First-principles data

the gas-phase dissociation MnOBr2 → MnOBr + Br; r2SCAN-D4//ωB97X-D3(BJ) (remark: not checked against measurements); bond dissociation energy at 0 K: 2.99 eV
splitting of a free AsClBr2 molecule into neutral AsClBr and Br fragments; r2SCAN-D4//ωB97X-D3(BJ) (remark: not checked against measurements); bond dissociation energy at 0 K: 2.61 eV
the gas-phase dissociation Ir(OAc)2 → Ir(OAc) + OAc; r2SCAN-D4//ωB97X-D3(BJ) (remark: not checked against measurements; a ground state's spin is unsure); bond dissociation energy at 0 K: 4.93 eV
the gas-phase dissociation ZnCl2(OH2) → ZnCl(OH2) + Cl; CCSD(T)//ωB97X-D3(BJ) (remark: not checked against measurements); bond dissociation energy at 0 K: 4.64 eV
splitting of a free RuClBr3 molecule into neutral RuClBr2 and Br fragments; PBE0-D3(BJ)//ωB97X-D3(BJ) (remark: not checked against measurements); bond dissociation energy at 0 K: 2.02 eV
gas-phase dissociation SnMe3(dmp) → SnMe2(dmp) + CH3, dmp: 3-dimethylaminopropyl; B2GP-PLYP-D3(BJ)//ωB97X-D3(BJ) (remark: not checked against measurements); bond dissociation energy at 0 K: 2.85 eV
gas-phase dissociation AlMe(O2CH) → Al(O2CH) + CH3; r2SCAN-D4//ωB97X-D3(BJ) (remark: not checked against measurements); bond dissociation energy at 0 K: 2.01 eV
gas-phase dissociation Al(MeCp)Me → Al(MeCp) + CH3; B2GP-PLYP-D3(BJ)//ωB97X-D3(BJ) (remark: not checked against measurements); bond dissociation energy at 0 K: 1.00 eV
the gas-phase dissociation PtBr(CO) → PtBr + CO; B2GP-PLYP-D3(BJ)//ωB97X-D3(BJ) (remark: not checked against measurements); bond dissociation energy at 0 K: 2.69 eV
gas-phase dissociation InMe(Me-amd) → In(Me-amd) + CH3, Me-amd: N,N'-dimethylacetamidinato; ωB97M-V//ωB97X-D3(BJ) (remark: not checked against measurements); bond dissociation energy at 0 K: 0.94 eV
splitting of a free SeO2Cl molecule into neutral SeOCl and O fragments; r2SCAN-D4//ωB97X-D3(BJ) (remark: not checked against measurements); bond dissociation energy at 0 K: 2.65 eV
splitting of a free SiClBr2I molecule into neutral SiClBrI and Br fragments; PBE0-D3(BJ)//ωB97X-D3(BJ) (remark: not checked against measurements); bond dissociation energy at 0 K: 3.67 eV